| Compound | Space group | Method | K0 [GPa] |
|---|---|---|---|
| TiNbAl₂ | P4/mmm, tetragonal | DFT-PBEsol | 139 |
| MgZrTiB₆ | P6mm, hexagonal | DFT (r2SCAN) | 205 |
| InNbI₃ | P1̄, triclinic | r2SCAN+rVV10 | 19 |
| BaLu₂O₄ | Pnma, orthorhombic | DFT (r2SCAN) | 135 |
| Cr₂P₂O₇ | C2/c, monoclinic | r2SCAN+U | 91 |
| ZnInSbTe | Pca2₁, orthorhombic | DFT (r2SCAN) | 45 |
| KTiAs | P4/nmm, tetragonal | r2SCAN+rVV10 | 32 |
| WReB₈ | P6̄m2, hexagonal | DFT (r2SCAN) | 314 |
| Dy₆MgSc₂HfSe₁₁S₃ | P2/m, monoclinic | r2SCAN+rVV10 | 78 |
| Mg₈AlO | P3̄m1, trigonal | DFT (r2SCAN) | 51 |
| Sc₂O₂Te | P3̄m1, trigonal | DFT (r2SCAN) | 118 |
| Mg₂HgS₃ | Fdd2, orthorhombic | DFT (r2SCAN) | 59 |